Simulation summary

(001)-oriented polar orthorhombic Hf0.5Zr0.5O2 (space group Pca2_1) between short-circuited titanium-terminated TiN(111) electrodes, 8 cation planes thick, ordered alloy, rock-salt TiN strained to fit the film, abrupt single-domain model, polarization counted from cubic fluorite, with Sc in place of all the outermost cations and 1/2 O removed for each outermost cation at its top interface, polarized toward the top interface
functional: HSE06 band edges on the r2SCAN+rVV10 line-up
remark: this method missed its lab check; electrons in the film probably pin an interface's barrier; the film became distorted at an interface
Schottky barrier for electrons ΦBn (P away from the contact): 1.26 eV
electron barrier height for polarization directed toward the interface: 0.78 eV
hole SBH at the interface on the tail side of the polarization vector: 4.49 eV
φBp at the interface where P points from the film into the electrode: 4.97 eV

(001)-oriented polar orthorhombic ZrO2 (space group Pca2_1) between short-circuited (110)-oriented tungsten electrodes, 8 cation planes thick, bcc W strained to fit the film, abrupt single-domain model, polarization counted from cubic fluorite, with 1/2 O removed and 1/2 N added for each outermost cation at its top interface, polarized away from the top interface
functional: LDA on r2SCAN+rVV10 geometries
remark: the same calculation in HSE06 missed its lab check
Schottky barrier for electrons ΦBn (P away from the contact): 1.17 eV
electron barrier height for polarization directed toward the interface: 1.57 eV
hole SBH at the interface on the tail side of the polarization vector: 2.63 eV
φBp at the interface where P points from the film into the electrode: 2.24 eV